Simulation summary

SG4 predicts that Zn substituting for Cd (site 3 of 3) in Cd7S4Se3 [R3] (1 in 14) has a calculated widest gap in the density of states around E_F of 0.291 eV and a calculated HOMO-LUMO gap of 0.291 eV.
HSE gives an antimony-for-sulfur substitution (Sb_{S}) in Ga2S2Te [I41md, #109] (sublattice concentration 1/12) (remark: doubtful: a missing or small moment may come from starting with too little spin, or none) a calculated widest gap in the density of states around E_F of 1.982 eV, a total magnetic moment per cell of 0.000 μ_B and a maximum atom-resolved spin moment of 0.000 μ_B.